First-principles data

crystal, symmetry, system, method, remark, result
cubic TiC, Fm-3m, "Sb diffusion via vacancies, replacing titanium, with a titanium-site vacancy as its partner", r2SCAN, -, q_Bader(Sb) at the transition state 0.85 e; magnetic moment of Sb at the transition state 0 μB; relaxation volume ΔV_rel at the transition state 11.1 Å³; minimum Sb-C distance at the transition state 2.13 angstrom; minimum Sb-Ti distance at the transition state 2.61 angstrom
MoSi2, I4/mmm, "Sb migration by the vacancy mechanism, on Si's site, paired with a vacancy of Si", r2SCAN, -, "Q_Bader(Sb), lowest-energy state -0.09 e; magnetic moment of the antimony atom in the minimum-energy configuration 0 μB; relaxation volume Ω_rel of the lowest-energy state 6.1 Å³; nearest antimony-molybdenum separation in the lowest-energy state 2.64 angstrom; nearest antimony-silicon separation in the lowest-energy state 2.78 angstrom"
an extra Sb atom in amorphous Ru80P20, -, "relaxed from the largest voids, mean over sites", r2SCAN, a learned potential made the glass, electrons lost by Sb at the lowest-barrier hop's transition state (Bader analysis) 0.52 e; volume assigned to antimony by Bader partitioning at the transition state of the lowest-activation-energy hop 17.2 Å³; magnetic moment of Sb at the easiest hop's saddle 0 μB; shortest interatomic distance to Sb at the saddle point of the minimum-barrier jump 2.53 angstrom
Zr-site Sb in amorphous ZrB2, -, "sample mean, one value per site", r2SCAN, a learned potential made the glass, net atomic charge of Sb from Bader analysis 0.10 e; VB(Sb) 20.5 Å³; magnetic moment on Sb 0 μB; shortest interatomic distance from Sb 2.39 angstrom